Calculated properties

| Compound | Case | Method | Remark | Result |
|---|---|---|---|---|
| a-Si3N4 slab terminated by NH2 (4.3 nm⁻²) and NH (4.3 nm⁻²) | reaction Mo(PhEt)2 → Mo(PhEt)* + PhEt (Mo(PhEt)2 = bis(ethylbenzene)molybdenum) at a full inhibitor layer of butanal (bound by butanal → C4H8O*; 0.9 per nm²), 1.16 nm² cell, gas at 10 Pa | transition-state theory on r2SCAN+rVV10 | not checked against measurements; crowded by its periodic images; from a constrained structure, not a true saddle; its edge-sharing tetrahedra may be unusually reactive; one patch of a glass that a learned potential made; the slab has a lower form; with estimated vibrations | Arrhenius activation energy of the reaction from the adsorbed state at 250 °C 1.53 eV; log10(ν / s⁻¹) of the reaction out of the adsorbed state at 250 °C 11.1; base-10 logarithm of the unimolecular rate constant from the adsorbed state in s⁻¹ at 250 °C -3.6 |
| amorphous SiO2 with 4.1×10¹⁴ OH/cm² | reaction O-H* + RuO4 → O-RuO3(OH)* at a full inhibitor layer of CF3COOH (bound by CF3COOH + OH* → C2O2F3* + H2O; 3.4 per nm²), less one molecule per cell,, 1.45 nm² cell, gas at 10 Pa | transition-state theory on ωB97M-V//r2SCAN+rVV10 | not checked against measurements; one patch of a glass that a learned potential made; the slab has a lower form; with estimated vibrations | Arrhenius activation energy of the reaction from the adsorbed state at 250 °C 1.32 eV; base-10 logarithm of the unimolecular rate constant from the adsorbed state in s⁻¹ at 250 °C -1.6; base-10 logarithm of the per-site forward rate in s⁻¹ at 250 °C, assuming no reverse reaction -9.1 |
| clean W(110) | reaction Mo(MeCp)(CO)2(NO) → O* + C8H7MoNO2* (Mo(MeCp)(CO)2(NO) = dicarbonyl(methylcyclopentadienyl)(nitrosyl)molybdenum) at a full inhibitor layer of acetic acid (bound by AcOH → C2H3O2* + ½ H2; 7.4 per nm²), less one molecule per cell,, 1.48 nm² cell, gas at 10 Pa | transition-state theory on r2SCAN+rVV10 | not checked against measurements; with estimated vibrations | Arrhenius activation energy of the reaction from the adsorbed state at 250 °C 1.51 eV; log10(ν / s⁻¹) of the reaction out of the adsorbed state at 250 °C 8.9; base-10 logarithm of the unimolecular rate constant from the adsorbed state in s⁻¹ at 250 °C -5.7; log10 of the reactive sticking coefficient at 250 °C -20.0 |